Simulation summary

formula; case; method; Bader charge of one As atom 4.7 Å from the defect center [e]
cubic GaAs; point defect Ptᵢ, q = 0; r²SCAN; -0.64